First-principles data

Calculations on a surface Hf atom (bonded to 6 O, and to O of the adsorbate; 1.8 Å below the adsorbate-free surface's top heavy atom; one of 2 alike) beside reacted tBuCOOH (split into C5H9O2 (on Hf) and H (on O)) on hydroxylated monoclinic HfO2(-111), with 2.3 terminal OH and 2.3 bridging OH per nm² (coverage 0.76 per nm²) with HSE06 ΔSCF on r2SCAN+rVV10 geometries (remark: its lab check passed, but had no case like this; other products may be lower; less sure for a transition metal in a compound) yield a Hf 4f7/2 chemical shift referenced to the substrate's own Hf 4f7/2 line of 0.12 eV.
Calculations on a Hf atom (in C6H18HfMgN3O; bonded to O and 3 N) of the adsorbed product of the step Mg-O-H* + Hf(NMe2)4 → Mg-O-Hf(NMe2)3* + HNMe2 (earlier: MgCp2 binds at O-H and loses Cp as CpH, then H2O replaces the grafted group's Cp with OH, releasing CpH) on α-cristobalite SiO2(101) with 4.9 single silanols per nm² (coverage 0.61 per nm²) with PBEsol ΔSCF on r2SCAN+rVV10 geometries (remark: not checked against measurements; the product may have lower forms; less sure for a transition metal in a compound) yield a Hf 4f7/2 chemical shift ΔE<sub>B</sub> relative to Hf with 4 N nearest neighbours in Hf(NMe2)4 vapour of 0.69 eV.
Calculations on a Hf atom (in Cl2Hf; bonded to 2 Cl, and to 4 N of the surface) of the adsorbed product of the step N-H* + N-HfCl3* → (N)2HfCl2* + HCl (earlier: HfCl4 binds at N-H and loses Cl as HCl) on (0001)-oriented β-Si<sub>3</sub>N<sub>4</sub> with surface concentrations of 6.0 × 10¹⁴ NH<sub>2</sub>/cm² and 6.0 × 10¹⁴ NH/cm² (coverage 0.67 per nm²) with r2SCAN ΔSCF on r2SCAN+rVV10 geometries (remark: not checked against measurements; the product may have lower forms; less sure for a transition metal in a compound) yield a Hf 4f7/2 XPS peak shift in binding energy, referenced to Hf with 4 bonded Cl neighbours in HfCl<sub>4</sub> vapour of -4.17 eV, a ΔBE_initial(Hf 4f7/2) vs. Hf bonded to 4 Cl in HfCl<sub>4</sub>(g) of -2.85 eV and a screening contribution to the Hf 4f7/2 binding energy shift with respect to Hf bound to 4 Cl atoms in gaseous HfCl<sub>4</sub> of -1.32 eV.
Calculations on a Hf atom (bonded to 4 Cl, and to 2 As and Ga of the surface) of intact adsorbed HfCl4 on pristine GaAs(110) (coverage 0.74 per nm²) with PBEsol ΔSCF on r2SCAN+rVV10 geometries (remark: not checked against measurements; less sure, as electrons probably drifted into a level that the hole pulls down; less sure for a transition metal in a compound) yield a Hf 4f7/2 XPS peak shift in binding energy, referenced to Hf with 4 bonded Cl neighbours in HfCl<sub>4</sub> vapour of -2.17 eV.
With HSE06 ΔSCF on r2SCAN+rVV10 geometries, we obtain for a Hf atom (in C6H18HfN3; bonded to 3 N, and to 3 O of the surface) of the adsorbed product of the step Hf(NMe2)4 → Hf(NMe2)3* + NMe2* on clean (110) face of TiO<sub>2</sub> in the rutile structure (coverage 0.87 per nm²) (remark: not checked against measurements; the product may have lower forms; less sure for a transition metal in a compound) a Hf 4f7/2 chemical shift ΔE<sub>B</sub> relative to Hf with 4 N nearest neighbours in Hf(NMe2)4 vapour of 1.47 eV.
Calculations on a Hf atom (in C9H17HfN2; bonded to 2 N and 5 C, and to 2 Si of the surface) of the adsorbed product of the step HfCp(NMe2)3 → Hf(C5H5)(NMe2)2* + NMe2* on clean Si(100)-p(2×2) with buckled dimers (coverage 0.85 per nm²) with PBEsol ΔSCF on r2SCAN+rVV10 geometries (remark: not checked against measurements; the product may have lower forms; less sure, as electrons probably drifted into a level that the hole pulls down; less sure for a transition metal in a compound) yield a Hf 4f7/2 core-level shift relative to Hf bonded to 3 N and 5 C in gas-phase HfCp(NMe2)3 of 0.54 eV.
With PBEsol ΔSCF on r2SCAN+rVV10 geometries, we obtain for a Hf atom (bonded to 4 Cl, and to 2 N of the surface) of intact adsorbed HfCl4 on pristine AlN(10-10) (coverage 1.08 per nm²) (remark: not checked against measurements; less sure, as electrons probably drifted into a level that the hole pulls down; less sure for a transition metal in a compound) a Hf 4f7/2 XPS peak shift in binding energy, referenced to Hf with 4 bonded Cl neighbours in HfCl<sub>4</sub> vapour of -1.94 eV.
With PBEsol ΔSCF on r2SCAN+rVV10 geometries, we obtain for a Hf atom (in C6H18HfN3; bonded to 3 N, and to Si of the surface) of the adsorbed product of the step Si-H* + Hf(NMe2)4 → Si-Hf(NMe2)3* + HNMe2 on hydrogen-passivated Si<sub>0.5</sub>Ge<sub>0.5</sub>(100)-2×1 surface (one H on each dimer atom) (coverage 0.82 per nm²) (remark: not checked against measurements; one random arrangement of the alloy; the product may have lower forms; less sure for a transition metal in a compound) a Hf 4f7/2 chemical shift ΔE<sub>B</sub> relative to Hf with 4 N nearest neighbours in Hf(NMe2)4 vapour of -0.17 eV.
With PBEsol ΔSCF on r2SCAN+rVV10 geometries, we obtain for a Hf atom (in C9H24HfN3; bonded to 3 N, and to 2 O of the surface) of the adsorbed product of the step O-H* + Hf(NEtMe)4 → O-Hf(NEtMe)3* + HNEtMe on hydroxylated bixbyite In2O3(111), with 3.4 bridging OH per nm² (coverage 0.56 per nm²) (remark: not checked against measurements; the product may have lower forms; less sure for a transition metal in a compound) a Hf 4f7/2 BE shift (ref. Hf bound to 4 N in gaseous TEMAH) of -0.67 eV.
With HSE06 ΔSCF on r2SCAN+rVV10 geometries, we obtain for a Hf atom (in Cl3Hf; bonded to 3 Cl, and to P of the surface) of the adsorbed product of the step HfCl4 → HfCl3* + Cl* on bare InP(110) (coverage 0.68 per nm²) (remark: not checked against measurements; the product may have lower forms; less sure, as electrons probably drifted into a level that the hole pulls down; less sure for a transition metal in a compound) a Hf 4f7/2 XPS peak shift in binding energy, referenced to Hf with 4 bonded Cl neighbours in HfCl<sub>4</sub> vapour of -2.10 eV.